First-principles data

| compound | symmetry | case | theory | electronic density of states near the Fermi level (within about 0.4 eV) [states/eV per atom] |
|---|---|---|---|---|
| ordered HfS0.5Te1.5 | Pm | phosphorus dopant on a tellurium site (site 2 of 3), 1/12 substitution | HSE06+D3(BJ) | 0.163 |